compound; symmetry; case; functional; remark; substitution energy [eV]
LaRhGa; P4/nmm, tetragonal; Ga-site Zn, 1 in 8; PET-OMAD-S (machine-learned potential); -; 0.67
ordered In0.5Ga0.5As0.375Sb0.625; P1, triclinic; As-site Se (site 2 of 2), 1 in 6; LDA; doubtful; -0.29
Hf2B3; Cmcm, orthorhombic; B-site Al (site 3 of 3), 1 in 30; HSE06; doubtful: it includes the strain energy of another functional's geometry; 2.46
SrNiSi3; I4mm, tetragonal; Si-site Al (5-fold site), 1 in 27; OFR2; doubtful: it includes the strain energy of another functional's geometry; 0.26
MoAl5; R-3c, rhombohedral; Mo-site Mg, 1 in 8; MACE-MPA-0 (machine-learned potential); -; 2.27
half-Heusler TiPtGe; F-43m; Zr substituting for Pt, 1 in 8; MACE-MPA-0 (machine-learned potential); -; 4.75
ordered LaSe0.5S0.5; P4/mmm, tetragonal; S-site Te, 1 in 8; r2SCAN; -; 1.33
RbTe; Pbam; Sr substituting for Rb, 1 in 16; r2SCAN+D4; -; -0.30
Ag3Cu2Al2; R3m, rhombohedral; Cu-site Rh (next to 6 Ag and 6 Cu), 1 in 8; MACE-MPA-0 (machine-learned potential); -; 0.07
orthorhombic LaYO3; Pnma; Ta substituting for Y, 1 in 8; PBEsol; -; 4.16
ordered GaSe0.25S0.75; C2/m, monoclinic; Ga-site Pb (site 4 of 4), 1 in 24; MACE-MPA-0+D3(BJ) (machine-learned potential); -; 1.51
AgIn3P2Se2; P-4m2, tetragonal; In-site Pb (next to 4 P), 1 in 12; r2SCAN+rVV10; -; 1.64
Cr3Si-type Nb3Rh; -; Rh-site As, 1 in 8; PBEsol; -; -0.49
CsCl-type RuSi; Pm-3m; Nb substituting for Si, 1 in 16; r2SCAN+SOC; doubtful; 1.03
A15 Mo3Ge; Pm-3n; Zr substituting for Mo, 1 in 24; PBEsol; -; -0.51
In2HfSe3; P21/m, monoclinic; In-site Pb (6-fold site), 1 in 8; rVV10; -; 0.52